DFT results

Within r2SCAN+U, the cobalt manganese oxide CoMn₂O₄ (space group Cm) is found to have a theoretical density of 5.12 g cm⁻³ and an energy relative to competing phases of 29 meV per atom. Within DFT (r2SCAN), the potassium magnesium nickel fluoride KMgNiF₇ (space group C2/m) is found to have an atomic volume of 13.0 Å3/atom. Within r2SCAN+U, KTl3CrF5 (space group R-3m) is found to have a calculated smallest valence-to-conduction band separation at the same k-point of 0.87 eV. Within DFT (r2SCAN), K2SrSnI6 (space group P21/m) is found to have a net magnetic moment μ of 0.00 Bohr magnetons per atom. CsFe2P2 (space group I4/mmm) was studied in DFT-PBE, where its atomic volume equals 20.8 Å3/atom. Within DFT (r2SCAN), intermetallic Mo₃Ru₄Pd (space group P6̄m2) is found to have an E_f of 0.03 eV per atom. Within DFT-PBE, Li2CdCl4 (space group P21/m) (compare: mixture) is found to have a PBE-optimized volume of 23.48 Å3/atom and a PBE formation energy of -1.522 eV per atom. Within hybrid DFT (HSE06), the cobalt iron fluoride CoFeF₆ (space group P2₁/c) is found to have an atomic volume of 13.5 Å3/atom.